DFT results

Calculations on w-AlN:Sc with Sc at 33.3% of cation sites ((0001) film, biaxial strain ε = 0%, one Al32Sc16N48 quasirandom cell, no domain walls) with LDA (remark: not checked against measurements) yield an e33 piezoelectric coefficient of 2.86 C/m2, an e31 piezoelectric coefficient of -0.83 C/m2, an e15 piezoelectric coefficient of -0.26 C/m2 and an e31,f of -3.01 C/m2.
Calculations on wz-GaN:Ca,Si with 12.5% Ca and 12.5% Si as percentages of all cation sites (zero stress, single Ga36Ca6Si6N48 SQS, monodomain state) with LDA (remark: not checked against measurements) yield an e33 piezoelectric coefficient of 0.92 C/m2, an e31 piezoelectric coefficient of -0.40 C/m2, an e15 piezoelectric coefficient of -0.35 C/m2 and an e31,f of -0.71 C/m2.
With HSE, we obtain for wurtzite GaN doped with Ge (18.8% of cation sites), charge-compensated by cation vacancies (6.25% of cation sites) (zero stress, single Ga36Ge9N48 SQS, monodomain state) (remark: not checked against measurements) an e33 piezoelectric coefficient of 0.76 C/m2, an e31 piezoelectric coefficient of -0.41 C/m2, an e15 piezoelectric coefficient of -0.28 C/m2 and an e31,f of -0.59 C/m2.
With r2SCAN+rVV10, we obtain for w-AlN:Dy with Dy at 8.33% of cation sites (zero stress, single Al44Dy4N48 SQS, monodomain state) (remark: not checked against measurements) an e33 piezoelectric coefficient of 1.66 C/m2, an e31 piezoelectric coefficient of -0.65 C/m2, an e15 piezoelectric coefficient of -0.34 C/m2 and an e31,f of -1.22 C/m2.